Simulation summary

The initial uptake of GeCl4 with no inhibitor on Si0.5Ge0.5(100)-(2×1) bearing one Cl on each dimer atom, paired against amorphous SiO2 with an OH coverage of 4.1 nm⁻² (precursor partial pressure 10 Pa) was studied in transition-state theory on HSE06-D3(BJ)//r2SCAN+rVV10 (no better than guessing on published processes) (remark: r2SCAN+rVV10 missed its lab check on sticking probabilities; first steps on ideal surfaces, not a film's selectivity; one patch of a glass that a learned potential made; the reference surface relaxed to a lower form; the slab has a lower form; this approach missed its lab check on selectivity; uptake on Cl-terminated SiGe may be too low; uptake on SiO2 may be too high), where its log10 of the uptake rate on Cl-terminated SiGe over that on SiO2 (400 °C) equals -15.6.